Simulation summary

r2SCAN+rVV10 with HSE06 band edges predicts that a $\mathrm{F_{Se}}$ center in BaAgScSe$_3$ (space group P2$_1$/m) (site 2e at 0.54 0.25 0.36) has an ε(+1/0) − E$_v$ of 1.39 eV and an E$_c$ − ε(+1/0) of 0.03 eV.